With HISS, we obtain for Ga_Si near the a-SiO₂/a-InGaZnO₄ interface (interface 1, depth 1.3 Å into a-SiO₂, 4 oxygen neighbors) (remark: one site in one model; a metastable level in HSE06; the same calculation in HSE06 missed its lab check) an ε(0/-1) − E_VBM, a-InGaZnO₄ of 0.90 eV.
With HISS, we obtain for interstitial O near the interface of amorphous Al2O3 on amorphous InGaZnO4 (1.5 Å into the amorphous InGaZnO4 from interface 2, bonded to 1 In + 2 O at charge +2, bonded to 1 Al + 1 Ga + 1 In + 1 Zn at charge -2) (remark: one site in one model; a metastable level in HSE06; the glass itself may hold the carrier; its depth differs with its charge; the same calculation in HSE06 missed its lab check) an ε(0/-1) − E_VBM, a-InGaZnO₄ of 2.66 eV.